Simulation summary

With DFT (r2SCAN), we obtain for tetragonal InPd₂Zr₂P [I4̄2d, No. 122] a polycrystalline shear modulus in the Voigt-Reuss-Hill approximation of 52.20 GPa, a VRH-averaged elastic modulus E of 138.5 GPa, a c11 of 188.5 GPa, a c12 of 101.0 GPa and a c13 of 108.9 GPa. Calculations on Be3HgS4 [P-43m] with DFT (LDA) yield a formation energy of -0.88 eV per atom.